First-principles data

monoclinic hafnia, substitutional Se impurity at the O site (Se_O), at the O site with 3 Hf neighbors (average distance 2.08 Å), spin moment 0 μB in the +6 charge state and 1 μB in the +5 charge state, with the +5 charge state in a metastable structure; HISS (remark: it has rearranged away from the named sites; one charge is never the lowest (negative U); an unsure charge correction; such values missed their lab check); vertical emission energy if radiative (electron capture at charge +6) 2.55 eV; vertical photoionization energy (electron release from charge +5) 6.45 eV
germanium-I, substitutional Ta atom (Ta_Ge), total magnetic moment 1 μB for q = 0 and 2 μB for q = -1; DD-r²SCAN (remark: such values missed their lab check); vertical emission energy if radiative (electron capture at charge 0) 0.43 eV; vertical photoionization energy (electron release from charge -1) 0.49 eV; vertical emission energy if radiative (hole capture at charge -1) 0.22 eV; vertical photoionization energy (hole release from charge 0) 0.27 eV
wurtzite GaN in P63mc, Sn on Ga's site next to a vacancy of N, net spin 1 μB at charge +1 and 0 μB at charge 0; DD-r²SCAN (remark: a lower electronic state was found; such values missed their lab check); vertical emission energy if radiative (electron capture at charge +1) 0.08 eV; vertical photoionization energy (electron release from charge 0) 1.61 eV; vertical emission energy if radiative (hole capture at charge 0) 2.08 eV; vertical photoionization energy (hole release from charge +1) 3.61 eV
diamond cubic silicon in Fd-3m, no. 227, H–Au complex (Hᵢ–Au_Si), total magnetic moment 1 μB for q = +1 and 2 μB for q = 0; DD-r²SCAN (remark: the spin is unsure; such values missed their lab check); vertical emission energy if radiative (electron capture at charge +1) 0.87 eV; vertical photoionization energy (electron release from charge 0) 1.03 eV; vertical emission energy if radiative (hole capture at charge 0) 0.12 eV; vertical photoionization energy (hole release from charge +1) 0.28 eV